Calculations on N substituting for O in SrLa2RuO6 (R-3) (1 in 24) with evGW0@r²SCAN (remark: doubtful: the run may have ended in a false, metastable or unconverged electronic or spin state) yield a calculated max. energy gap near E_F of 1.375 eV and a calculated energy of the lowest unoccupied state relative to the highest occupied state of 1.375 eV.